{"formula": "Li–K pair (neutral atoms, isolated)", "case": "lowest electronic state found, classical scattering, repulsive part of the potential, vs. center-of-mass energy", "xc": "scalar-relativistic Hartree-Fock", "remark": "not checked against measurements", "σMT(E = 100 eV) [Å²]": 1.78, "σMT(E = 300 eV) [Å²]": 0.768, "σMT(E = 1000 eV) [Å²]": 0.285, "σMT(E = 3000 eV) [Å²]": 0.0922}
{"formula": "orthorhombic GeAsSe", "sg": "Pnna, No. 52", "case": "interstitial nitrogen (Nᵢ), μi = μi(pure element) for every species", "xc": "r2SCAN+rVV10 with HSE06 band edges", "remark": "a lower state may be missing; not checked against measurements", "energy of defect formation with the Fermi level at the gap centre [eV]": 1.75, "ground-state defect charge for EF − EV = Eg/2 [e]": 0.00}
{"formula": "decomposition of surface-bound CH₃OH to surface-bound CH₃O and hydrogen adatom on Pt(111)", "xc": "r2SCAN+rVV10//rev-vdW-DF2", "remark": "not checked against measurements", "reaction energy at infinite separation of the adsorbed species [eV]": 0.28}
{"formula": "an O vacancy in amorphous In-Ga-Zn oxide (In:Ga:Zn = 1:3:6)", "xc": "HISS + transition-state theory with r2SCAN prefactors", "remark": "a learned potential made the glass; not checked against measurements", "inter-sample standard deviation of the diffusivity activation energy, charge state +2, between 100 and 400 °C [eV]": 0.38}
{"formula": "amorphous InGaZnO₄ with a low mass density of 4.75 g cm⁻³", "case": "O atom (bonded to 1 Ga and 2 Zn; 3.78 Å from the defect) at interstitial H (charge +1; as a hydroxyl; nearest metals Zn at 2.4 Å, Zn at 2.4 Å, Ga at 2.7 Å, In at 2.9 Å and Zn at 3.4 Å)", "xc": "HSE06 on r2SCAN geometries", "remark": "such values missed their lab check; a learned potential made the glass", "nuclear quadrupole coupling constant C_Q of ¹⁷O [MHz]": 4.20}
{"formula": "atomic H adsorbed on Si0.5Ge0.5(100)-(2×1), with one H on each dimer atom", "case": "coverage 0.82 per nm²", "xc": "r2SCAN+rVV10", "remark": "one random arrangement of the alloy; a bond of the surface opens", "surface preparation energy (distortion to the adsorption geometry) [eV]": 2.30, "interaction energy between the deformed adsorbate and the deformed surface [eV]": -3.78, "nonlocal dispersion contribution to the adsorption energy [eV]": -0.03, "change in zero-point energy upon adsorption [eV]": 0.21, "harmonic wavenumber of the highest-frequency adsorbate mode [cm⁻¹]": 2131}
{"formula": "surface reaction OCHC(O)O(ads) + O(ads) → OC(O)CO(ads) + OH(ads) on Cu(111)", "xc": "optB88-vdW//rev-vdW-DF2", "remark": "the same calculation in rev-vdW-DF2 missed its lab check", "reaction barrier referenced to the separately adsorbed reactants [eV]": 0.74}
{"formula": "monolayer InSe on a polar monolayer of α-In2Se3", "case": "1×1 on 1×1 cells, the polar layer strained to fit, the polar layer's dipole towards InSe, which lies on its fourfold side", "xc": "optB86b-vdW", "remark": "not checked against measurements", "layer-layer binding energy [meV/Å²]": 19.10, "vertical distance between the nearest atomic planes of adjacent layers [angstrom]": 2.960, "electrostatic potential difference (top vacuum minus bottom vacuum) [V]": 1.171}
{"formula": "the gas-phase dissociative ionization e⁻ + BCl2(dmp) → BCl2⁺ + dmp + 2 e⁻", "case": "dmp: 3-dimethylaminopropyl", "xc": "PBE0-D3(BJ)//ωB97X-D3(BJ)", "remark": "not checked against measurements", "thermodynamic threshold (T = 0 K) [eV]": 12.68}
{"formula": "wurtzite AlN", "sg": "P63mc", "case": "Ge migration by the vacancy mechanism, path: the lowest for long-range travel within one plane, on Al's site, paired with a vacancy of Al, charge -2", "xc": "PBEsol", "remark": "not checked against measurements", "diffusion barrier [eV]": 2.24}
{"formula": "In₂O₃ (amorphous)", "case": "O atom (bonded to 3 In; 2.65 Å from the defect) at an O vacancy (charge 0; the missing O was bonded to 3 In; nearest metals In at 1.9 Å, In at 2.4 Å, In at 3.1 Å, In at 3.7 Å and In at 3.8 Å)", "xc": "HSE06 on r2SCAN geometries", "remark": "such values missed their lab check; a learned potential made the glass; the structure isn't a minimum in HSE06; it may ionize in a larger cell; includes a lasting rearrangement of the glass", "nuclear quadrupole coupling constant C_Q of ¹⁷O [MHz]": 4.09}
{"formula": "Li2MgIn", "sg": "Fm-3m", "case": "(001) top surface, current in that plane and perpendicular to [110], single crystal with fully diffuse surfaces", "xc": "r2SCAN + a Boltzmann size-effect model", "remark": "not checked against measurements; its bulk resistivity comes from a calculation that missed its lab check", "295 K resistivity of a square nanowire, 5 nm × 5 nm cross-section [μΩ cm]": 33.2, "295 K resistivity of a square nanowire, 10 nm × 10 nm cross-section [μΩ cm]": 20.8, "295 K resistivity of a square nanowire, 20 nm × 20 nm cross-section [μΩ cm]": 14.5}